crystal & system & theory & remark & core-level C 1s binding-energy shift (relative to C bonded to 2 H, N and C in gaseous SiMe3(NC4H8)) [eV] \\
\hline
amorphous SiO2 with 4.1 OH per nm² & C atom (in C7H18NSi, which has no bond to the surface; bonded to 2 H, N and C; one of 2 alike) of reacted trimethyl(pyrrolidino)silane (turned into C7H18NSi (with H from the slab, with no bond to the surface)), coverage 0.69 per nm² & HSE06 ΔSCF on r2SCAN+rVV10 geometries & not checked against measurements; one small patch, and a learned potential made the glass; the surface is metastable, as it has a lower form; other products may be lower & 0.74 \\